DFT results

Formula, Space group, lab value, Functional, Result
Mg11HgAs8, C2, -, r2SCAN+rVV10, theoretical density 3.75 g/cm^3; energy above the lowest-energy combination of other phases 27 meV atom⁻¹; cohesive energy per atom 2.95 eV atom⁻¹
ZrSiO, P4/nmm, -, r2SCAN, theoretical density 5.66 g/cm^3; energy above the lowest-energy combination of other phases 260 meV atom⁻¹; cohesive energy per atom 6.34 eV atom⁻¹; electronic density of states at the Fermi level N(E_F) 0.18 per eV per atom
PmPt2B2C, I4/mmm, -, r2SCAN, theoretical density 11.96 g/cm^3; energy above the lowest-energy combination of other phases 33 meV atom⁻¹; electronic density of states at the Fermi level N(E_F) 0.20 per eV per atom
Ti4RuOs3, P4/mmm, -, r2SCAN, theoretical density 12.30 g/cm^3; energy above the lowest-energy combination of other phases 0 meV atom⁻¹; cohesive energy per atom 6.99 eV atom⁻¹; electronic density of states at the Fermi level N(E_F) 0.19 per eV per atom
BeCrB3O7, R3m, -, r2SCAN+U, theoretical density 3.47 g/cm^3; energy above the lowest-energy combination of other phases 108 meV atom⁻¹
dititanium trioxide, P-1, "Ti2O3 (corundum type, R-3c): density = 4.58 g/cm³ (298 K)", r2SCAN+U, theoretical density 4.41 g/cm^3
MoO3, P2/c, "MoO3 (orthorhombic, Pnma): density = 4.71 g/cm³", r2SCAN+U, theoretical density 4.43 g/cm^3; energy above the lowest-energy combination of other phases -37 meV atom⁻¹
TaRe2Mn, Fm-3m, -, r2SCAN, theoretical density 16.74 g/cm^3; energy above the lowest-energy combination of other phases 163 meV atom⁻¹; cohesive energy per atom 6.67 eV atom⁻¹; electronic density of states at the Fermi level N(E_F) 0.65 per eV per atom
palladium triphosphide, Im-3, density = 5.787 g/cm³ (x-ray), PBEsol, theoretical density 4.96 g/cm^3; energy above the lowest-energy combination of other phases 22 meV atom⁻¹; electronic density of states at the Fermi level N(E_F) 0.48 per eV per atom
D022 TaPd3, I4/mmm, -, r2SCAN, theoretical density 13.68 g/cm^3; energy above the lowest-energy combination of other phases -53 meV atom⁻¹; cohesive energy per atom 5.55 eV atom⁻¹; electronic density of states at the Fermi level N(E_F) 0.33 per eV per atom
Pd4Cu2AgH3, I4mm, -, r2SCAN+rVV10, theoretical density 10.36 g/cm^3; energy above the lowest-energy combination of other phases 12 meV atom⁻¹; cohesive energy per atom 3.72 eV atom⁻¹; electronic density of states at the Fermi level N(E_F) 0.20 per eV per atom
Cs2HgSbCl6, Fm-3m, -, r2SCAN+rVV10, theoretical density 4.14 g/cm^3; energy above the lowest-energy combination of other phases 76 meV atom⁻¹; cohesive energy per atom 2.80 eV atom⁻¹; electronic density of states at the Fermi level N(E_F) 0.21 per eV per atom